DFT results

At the hybrid DFT (HSE06) level, InNaTe (space group Pnma, #62) shows a theoretical bandgap of 0.33 eV. According to r²SCAN+rVV10, Sn₂LiTe₃ (space group R-3m, #166) has a formation energy from the elements of -0.44 eV per atom. At the DFT (r2SCAN) level, TaTi₃N₄ (space group R-3m, #166) shows a calculated density of 8.08 g cm⁻³, a decomposition energy ΔEd (compound minus competing phases) of 91 meV/atom, a cohesive energy (E_coh) of 6.85 eV per atom and a N(EF) of 0.42 per eV per atom. According to DFT (r2SCAN), GaPt₂Ge (space group Pmn2₁, #31) has a K0 of 157 GPa. At the DFT (r2SCAN) level, LaLi₂SiN₃ (space group C2/m, #12) shows a K0 of 93 GPa. According to r²SCAN+D4, ZrSb₃ (space group P2₁/m, #11) has an E_exf per unit area of 26.6 meV Å⁻² and an exfoliation energy E_exf (dispersion term omitted) of 10.8 meV Å⁻². At the DFT (r2SCAN) level, Ag₄Hg₄V₃O₁₆As (space group P2, #3) shows a formation energy from the elements of -1.30 eV per atom. At the DFT (r2SCAN) level, IrCo₃ (space group P2/m, #10) shows a formation energy from the elements of 0.05 eV per atom. According to r²SCANh, K24Ir8O33 (space group Fmm2) has a formation energy from the elements of -1.34 eV per atom. Experimentally, AlAs (cubic, F-43m) has a band gap of 2.16 eV (indirect). Experimentally, AlAs (zincblende, F-43m) has a smallest direct gap of 3.0 eV. According to hybrid DFT (HSE06), AlAs (space group Pbca, #61) has a theoretical Eg^dir of 2.71 eV and a theoretical band gap with SOC of 2.34 eV. At the hybrid DFT (HSE06) level, GdVO4 (space group Ia-3d) shows a theoretical bandgap of 4.08 eV. At the hybrid DFT (HSE06) level, YTl₂Sb₄O₁₂Cl (space group Cm, #8) shows a theoretical Eg^dir of 1.28 eV. According to DFT (r2SCAN), the (111) face of Nb₇Ta₈BiO₄₀ (space group Cm, #8) (remark: may be polar) has a surface energy per unit area of 0.87 J/m². At the DFT (r2SCAN) level, the (11-22) face of Th₃La₂Ge₃C (space group P6₃/mcm, #193) shows a surface energy per unit area of 1.08 J/m². At the DFT (r2SCAN) level, Ag2HgSiO4 (space group I-4) shows a volume of 14.5 Å^3/atom. At the DFT (r2SCAN) level, TaNi2Os (space group Cmcm) shows a volume of 13.0 Å^3/atom. In the lab, GaAs (F-43m) shows a band gap of 1.43 eV (bulk). According to hybrid DFT (HSE06), GaAs has a theoretical bandgap of 1.28 eV. At the hybrid DFT (HSE06) level, ThTeSe (space group P-62m, #189) shows a theoretical bandgap of 0.28 eV. At the the study of a defect (r²SCAN, against HSE06's band edges, with one trapped carrier's self-interaction removed) level, interstitial Na in LaOF (space group Pnma, #62) shows a ΔHf of the defect at EF = E_VBM + Eg/2 in its most favorable growth limit of 1.69 eV and a formation energy of interstitial Na at mid-gap, referenced to elemental Na of 1.69 eV. At the DFT (r2SCAN) level, BaTeO₂F₄ (space group P1, #1) shows a formation energy from the elements of -2.50 eV per atom. At the DFT (r2SCAN) level, AlBeFe (space group C2, #5) shows a maximum on-site magnetic moment of 2.01 Bohr magnetons, a Js of 0.00 T and an unsigned degree of spin polarisation at EF of 0.00 %. At the r²SCAN+rVV10 level, BiYK₂Te₄ (space group P2/m, #10) shows a shear elastic modulus of 19 GPa and a modulus of elasticity in tension of 47 GPa. According to r²SCAN+rVV10, the (0001) face of AlGaGe₂Se₂ (space group R3m, #160) (against: TiO2) (remark: from the mean of two unlike faces) has a semilocal ionisation potential IP = E_vac − EV of 4.88 eV and an electron affinity at the semilocal level of 3.90 eV. At the DFT (r2SCAN) level, ZnV₂N (space group P6₃/mmc, #194) shows a net magnetic moment μ of 0.00 μB/atom.